First-principles data

the aqueous conversion of [Ge(HPO4)(OH)4]²⁻ (trigonal bipyramidal, singlet, ligand bound by 1 phosphoryl O, protonated at phosphoryl O) to [Ge(PO4)(OH)3]²⁻ (trigonal bipyramidal, singlet, ligand bound by 2 phosphoryl O), balanced by liquid water; ligand, in any protonation state: phosphate | PBE0-D3(BJ)/SMD//B3LYP-D4 with no outer waters (remark: not checked against measurements) | standard Gibbs free energy change at 25 °C 5.7 kJ/mol
wurtzite BeO (space group P63mc), P on O's site, neutral, 1 unpaired electron, averaged over directions | HSE06 (partly with r2SCAN force constants) + T-matrix and Boltzmann transport (remark: the same calculation in r2SCAN missed its lab check; leaves out scattering by the defect's spin or reorientation; the change in the bonds probably reaches beyond the atoms calculated; from a small supercell, whose images affect the defect strongly) | critical defect concentration for a 10% drop in κL at 300 K 5e+18 cm^-3 | critical defect concentration for a 50% drop in κL at 300 K 5.8e+19 cm^-3
amorphous InGaZnO4 (cooled at 3 K/ps), O atom (neighbours Ga at 1.86 Å (which has 4 O), Zn at 1.98 Å (5 O), Ga at 2.09 Å (6 O), In at 2.39 Å (3 O); 3.49 Å from the defect) at an O vacancy (charge 0; the missing O was bonded to 1 In, 1 Ga and 2 Zn; nearest metals In at 1.5 Å, Ga at 1.8 Å, Zn at 2.2 Å, Zn at 2.7 Å and Ga at 3.5 Å), 1 eV broadening, energy scale calibrated to ZnO's measured peak | LAK with a full core hole on r2SCAN geometries (remark: such values missed their lab check; a learned potential made the glass; includes a lasting rearrangement of the glass) | O K-edge XANES onset energy at σ = 0.25 Mb 532.37 eV | O K-edge XAS centroid (528–548 eV) 538.49 eV | location of the 1st of 2 maxima in the O K-edge absorption cross-section 534.4 eV | energy position of oxygen K-edge XANES peak 2 of 2 539.5 eV
the gas-phase dissociation TiCpCl → TiCl + Cp | CCSD(T)//ωB97X-D3(BJ) (remark: not checked against measurements) | bond dissociation energy at 0 K 4.88 eV
interstitial O near the interface of SiO2 on Si3N4, 0.5 Å into the amorphous Si3N4 from interface 1, bonded to 2 Si at charge +1, bonded to 2 Si at charge -2 | HSE06 (remark: one site in one model; the defect moves or rebonds away from this site; its depth differs with its charge; this method missed its lab check) | one third of the trace of the 14N hyperfine tensor A, atom with the most spin, charge state -1 29.2 MHz
CHCCHCHC/Cu(111) adsorption system | rev-vdW-DF2 (remark: this method missed its lab check) | ΔE_form (ref. CH4(g) and H2(g)) 8.01 eV
free-standing (011) slab of monoclinic (P21/c) HfO2 with 8 cation layers, with 1 × (3 O replaced by 2 N) on each face per 37 Å² cell | one-shot HSE06 on r2SCAN+rVV10 orbitals and geometries (remark: not checked against measurements; the k-mesh can miss a band edge) | mean electron affinity χ of the two faces, referenced to the bulk conduction band minimum 0.94 eV
reaction Rh(C2H4)2Cp(g) + 2 Al(CH3)3(g) → RhAl(s) + AlCp(g) + 3/2 CH2CHCCH(g) + 2 C2H4(g) + 6 H2(g) | ωB97M-V with measured sublimation enthalpies and rev-vdW-DF2's formation energy of the solid (remark: this method missed its lab check) | change in enthalpy on reaction, ΔH, at 298 K 4.44 eV
a 4-layer stack of BN in Ab Bc Cb Ac stacking, sites lettered from the bottom, anions in capitals | r2SCAN+rVV10 (remark: not checked against measurements) | K-point valence band edge referenced to the upper vacuum level -6.093 eV | VBM weight on layer 1 from the bottom 50 % | VBM weight on layer 2 from the bottom 0.00 % | VBM weight on layer 3 from the bottom 0.00 % | VBM weight on layer 4 from the bottom 50 % | conduction band minimum at M relative to the top vacuum level -1.341 eV
3C-gallium(III) phosphide, Cu replacing Ga (Cu_Ga) | r2SCAN with HSE06 band edges (remark: a charge may not be stable; a further charge may be stable; this method missed its lab check) | upper limit of the stable charge-state range 0.00 e
the gas-phase dissociation TiCl(NMe2) → TiCl + NMe2 | ωB97M-V//ωB97X-D3(BJ) (remark: not checked against measurements) | bond dissociation energy at 0 K 3.49 eV
Si dangling bond back-bonded to two Si and one O near the HfSiO4/Si(001) interface, 0.6 Å into the Si from interface 2, the lower (001) face of Si against HfSiO4, total charge 0, reaction: Si• + H2 → Si-H + H | r2SCAN + harmonic transition-state theory (remark: one path at one site in one model; the released atom ends up bonded, not free; only H's modes are counted; no tunnelling; the same calculation in HSE06 missed its lab check) | KIE (kH/kD) of the forward reaction at 125 °C 4.6 | KIE (kH/kD) of the forward reaction at 400 °C 2.9 | ratio of reverse rate constants for H and D, kr(H)/kr(D), at 125 °C 4.1 | ratio of reverse rate constants for H and D, kr(H)/kr(D), at 400 °C 2.3
bare Ge(100) slab with p(2×2) buckled dimer rows, etch step CCl4(g) → CCl3 (on 1 Ge) + Cl (on 1 Ge) (CCl4 breaking its C-Cl bond), 1.28 nm² cell | transition-state theory on rev-vdW-DF2//r2SCAN+rVV10 (remark: not checked against measurements) | base-10 logarithm of the forward rate per unoccupied site in s⁻¹, from the gas at 1 Torr, 600 °C 4.0 | log10 of the rate constant (s⁻¹) from the adsorbed state at 25 °C 11.1 | log10 of the rate constant (s⁻¹) from the adsorbed state at 250 °C 11.9 | log10 of the rate constant (s⁻¹) from the adsorbed state at 600 °C 12.3
hydroxylated α-quartz SiO2(0001) (9.7 geminal silanols/nm²), ordered monolayer of the silanetriol C2H8O3Si (O-H* + R-Si(OH)3 → O-Si(OH)2R* + H2O, R = ethyl), 4.87 molecules per nm², 1 per cell | r2SCAN+rVV10 on rev-vdW-DF2 geometries (remark: this kind of calculation missed its lab check; such changes were mostly too negative; the silanes aren't cross-linked) | work function shift ΔΦ on coating (vacuum-level step, excluding band bending) -0.97 eV
amorphous In-Zn oxide (In:Zn = 1:5), Zn atom (bonded to 4 O; 3.21 Å from the defect) at interstitial H (charge -1; as a hydroxyl; nearest metals Zn at 2.3 Å, Zn at 2.3 Å, Zn at 2.6 Å, Zn at 2.7 Å and Zn at 2.9 Å) | LAK on r2SCAN geometries (remark: such values missed their lab check; a learned potential made the glass; it may ionize in a larger cell; metals trap two of the electrons, and in HSE06 such forms are almost never as stable as charge +1) | ⁶⁷Zn NQCC (C_Q) 16.2 MHz
amorphous Al2O3/amorphous InGaZnO4 heterostructure, O atom (bonded to 1 Al at 1.80 Å, 1 Ga at 1.83 Å and 1 In at 2.14 Å; 2.6 Å from the defect's centre; 0.4 Å into the amorphous Al2O3 from the interface) at an O vacancy with added F (charge +1; 2.3 Å into the amorphous Al2O3 from the interface) in a stack | r2SCAN ΔSCF on HSE06 geometries (remark: atoms' shifts narrowly missed their lab check; one small model of the interface; the band offset between the layers probably has the wrong sign) | O 1s CLS vs. mean BE inside defect-free a-InGaZnO4 0.78 eV
wurtzite-structure Zn0.67Mg0.33O with 8.33% cation-site occupancy by aluminum and 4.17% charge-compensating metal-site vacancies, stress-free, one quasi-random Zn26Mg16Al4O48 cell | PBEsol (remark: the same calculation in r2SCAN+rVV10 missed its lab check) | high-frequency dielectric constant perpendicular to the c axis 3.85 | out-of-plane optical dielectric constant (parallel to c) 3.94
initially bare AlN(10-10), after replacing 3.2 N per nm² by 3 Cl each, 0.93 nm² cell | r2SCAN+rVV10 | number of broken back bonds per cell 0.0
the reactant complex of the gas-phase reaction Al(CH3)3 + Si(OH)3(Si(OH)3) → Al(Si(OH)3)(CH3)2 + Si(OH)3(CH3), singlet; second reactant: a molecular model of an oxygen vacancy, which is an Si-Si bond; surface modeled: silica | ωB97X-D3(BJ) | d(Al–C) for the bond broken by the reaction 1.98 Å | aluminum-carbon bond order from Mayer analysis for the bond that the reaction breaks 0.99 | interatomic distance for the Si–Si bond that undergoes cleavage 2.32 Å | Mayer index for the Si–Si bond that undergoes scission 0.88 | Al-Si bond distance (bond that forms during the reaction) 3.26 Å | Al-Si Mayer bond order (bond formed by the reaction) 0.03
a free-standing (101) film of 5 cation layers cut from tetragonal (P42/nmc) Hf0.5Zr0.5O2, indexed on a 3.6 × 3.6 × 5.2 Å cell, Hf and Zr in alternate planes, with 4 × (O replaced by NH) on each face per 45 Å² cell | r2SCAN+rVV10 (remark: not checked against measurements; sensitive to the arrangement of H) | ⟨M–N⟩ bond length of 4-coordinated N at the lower-vacuum-level termination 2.12 Å | mean Bader charge on N atoms coordinated by 4 cations on the lower-vacuum-level face -1.67 e | average bond length of 2-fold cation-coordinated NH2 at the termination with the lower vacuum level 2.34 Å | mean q_Bader of NH2 bound to 2 cations (face with lower E_vac) -0.66 e | ⟨M–O⟩ bond length of 3-coordinated O at the lower-vacuum-level termination 2.15 Å | mean Bader charge on O atoms coordinated by 3 cations on the lower-vacuum-level face -1.34 e
gaseous HfCl2(OH)2, name: dichlorodihydroxohafnium | binary-encounter-Bethe (BEB) theory on Hartree-Fock orbitals with an ωB97M-V threshold (remark: not checked against measurements; Hartree-Fock's electronic state may differ from DFT's) | maximum of the total ionization cross section σ_ion(E) for electron collisions 13.0 Å² | electron energy E_max at peak ionization cross section 79 eV
a-SiC:H (42 at.% H, Si40C44H60), one Xe atom, at one cell's bottleneck, centred 1.04 Å from the nearest atom of the undisturbed glass, closest contact Xe to H 2.36 Å | PBE0-D3(BJ) on r2SCAN+rVV10 geometries (remark: not checked against measurements; the glass is a bond-switching model; the top is approximate, as no saddle converged) | activation energy of permeability (peak of the lowest-barrier path across the glass, gas-phase reference) 3.88 eV | migration energy Em (deepest site to the peak of the lowest-barrier path across the glass) 3.47 eV
reaction of adsorbed WOF4 with adsorbed AlH2 to form adsorbed WOF3 and AlH2F on W(110) | rev-vdW-DF2 | d(W–F) at the transition state for the bond being cleaved 2.39 Å | r(F···Al) of the newly forming bond in the transition structure 2.26 Å | absolute value of the transition-state imaginary frequency, frozen slab 171 cm-1 | net charge on the adsorbate at the saddle point (Bader partitioning) -1.34 e | change in forward activation energy on including zero-point energy -0.02 eV
aqueous cleavage of the Ge-S bond of Ge(OH)3-SGeH3 (a cluster model of sulfur-passivated germanium) by H3PO4, 3 further explicit waters, etchant at 1 mol/L, associative path | ωB97M-V/SMD//B3LYP-D4 (remark: this method missed its lab check) | electronic complexation energy (reactant complex minus separated reactants) -46.0 kJ/mol | electronic energy of TS1 (Ge–O bond formation and H transfer) relative to the separated reactants -8.8 kJ/mol | Eel(adduct intermediate) − Eel(separated reactants) -53.7 kJ/mol | E_elec(TS2, Ge–S breaking and H transfer) − E_elec(separated reactants) 20.5 kJ/mol | Eel(product complex) − Eel(separated reactants) -27.2 kJ/mol